{"formula": "As3GaIn5Sb3", "sg": "P3m1, No. 156", "case": "neutral In interstitial, pure-element reservoirs, 36-atom supercell", "xc": "r²SCAN", "defect formation enthalpy ΔH_f [eV]": 2.04}
{"formula": "TiMoGe4", "sg": "F222", "case": "(110) surface, 6.4 Å film", "xc": "GGA-PBEsol", "remark": "doubtful", "DOS near E_F (about ±0.2 eV) [states/eV per atom]": 0.523}
{"formula": "Mg-Ag-In compound Mg2Ag3In", "sg": "P-3m1, No. 164", "case": "(11-20) face, film 9.4 angstroms in thickness", "xc": "r²SCAN", "surface energy σ [J m⁻²]": 0.83}
{"formula": "LaGa3", "sg": "C2/m", "xc": "PET-OMAD-S (machine-learned potential)", "volume [Å³ per atom]": 20.9}
{"formula": "ordered Hg0.5Zn0.5S0.5Te0.5", "sg": "P2, No. 3", "case": "substitutional Sb on the Te site (next to 1 Hg and 3 Zn), 1 in every 6 substituted", "xc": "r2SCAN+D3(BJ)", "ΔE_sub [eV]": 1.41}
{"formula": "ruthenium palladium nickel germanide RuPd2NiGe2", "sg": "P42/nmc, No. 137", "case": "(001) face, film 19.1 angstroms in thickness", "xc": "HSE06", "work function φ [eV]": 4.62}
{"formula": "lead iron bismuth oxide Pb2FeBiO6", "sg": "C2/m, No. 12", "case": "(010) face, film 11.3 angstroms in thickness", "xc": "HSE06", "remark": "not the ground state", "magnetic moment [μB per atom]": 0.30}
{"formula": "AlAs4S16Sc3", "sg": "I-4, No. 82", "xc": "HSE06", "directionally averaged hole effective mass (harmonic mean) [m_0]": 2.234}
{"formula": "ClRhTe", "case": "sheet", "xc": "GGA-PBEsol", "EA [eV]": 4.33}
{"formula": "lutetium scandium tantalum oxide LuScTa2O8", "sg": "P2, No. 3", "case": "neutral missing Ta atom (site 1 of 2), pure-element reservoirs, 24-atom supercell", "xc": "r²SCAN", "defect formation enthalpy ΔH_f [eV]": 16.83}
{"formula": "Mo-Ir compound MoIr", "sg": "P4/mmm, No. 123", "case": "(110) face, film 5.8 angstroms in thickness", "xc": "r2SCAN+SOC", "work function φ [eV]": 4.66}
{"formula": "Zr-Zn-Al compound Zr2Zn3Al3", "sg": "Pmmm, No. 47", "xc": "r²SCAN", "a-axis length [Å]": 4.051, "b lattice parameter [Å]": 4.077, "c-axis lattice parameter [Å]": 8.047}
{"formula": "orthorhombic perovskite CrO3Sc (001) surface", "case": "film 7.5 angstroms in thickness", "xc": "HISS", "remark": "not the ground state", "maximum atom-resolved spin moment [μB]": 2.591}
{"formula": "InGaZnO4", "sg": "R3m", "lab value": "InGaZnO4 (R-3m): band gap 3.5 eV (single crystal)", "xc": "HSE06", "calculated widest gap in the density of states around E_F [eV]": 3.034, "calculated E_gap (HOMO-LUMO) [eV]": 3.034}
{"formula": "C2Ti3Zn MAX phase", "case": "neutral missing C atom, cell size N_atoms = 48", "xc": "HISS", "DOS near E_F (about ±0.4 eV) [states/eV per atom]": 0.297}
{"formula": "AsTe2Tl (11-20) surface", "sg": "R3m, No. 160", "case": "film 6.2 angstroms in thickness", "xc": "HSE03", "EA [eV]": 4.00}